First-principles data

Calculations on the recoil ejection of MgF3 from the surface of fluorinated MgO(111), with 13.1 bridging F per nm² (kick along the outward normal to the group MgF3 as a whole with ligands that it shared with its neighbours, which has 3 Mg-O and 6 F-Mg bonds to the surface and whose Mg lies 0.96 Å below the highest atom, 0.91 nm² cell at 0 K, one trajectory after a recoil of 19.11 eV) with r²SCAN molecular dynamics yield a kinetic energy of the MgF3 centre-of-mass motion normal to the surface after 74.6 fs of 5.09 eV.